Compound; Space group; Case; Method; Result
AgZnInF6; P-31c, no. 163; electron transport; HSE06 with spin–orbit coupling; "thermoelectric power (TEP) at 600 K with doping of 1e+18 per cubic centimetre -492 μV/K; thermoelectric power (TEP) at 600 K with doping of 1e+19 per cubic centimetre -297 μV/K; thermoelectric power (TEP) at 600 K with doping of 1e+20 per cubic centimetre -126 μV/K"
Ba2Ca2P2O; I4/mmm; at 300 K; r2SCAN+rVV10; "lattice thermal conductivity along the a axis 5.3 W m⁻¹ K⁻¹; κL,b 5.3 W m⁻¹ K⁻¹; LTC along the c-axis 3.0 W m⁻¹ K⁻¹"